Calculated properties

DFT-r2SCAN gives Na<sub>2</sub>Zn(SeO<sub>4</sub>)<sub>2</sub>·2H<sub>2</sub>O (space group P-1) a ρ of 3.52 g/cm³, an energy above the convex hull of competing phases of -11 meV atom⁻¹ and an E<sub>coh</sub> of 3.67 eV atom⁻¹. DFT-r2SCAN gives ZrSb (space group Cmcm) a ρ of 7.44 g/cm³, an energy above the convex hull of competing phases of -47 meV atom⁻¹, an E<sub>coh</sub> of 4.93 eV atom⁻¹ and a DOS at E<sub>F</sub> of 0.63 per eV per atom.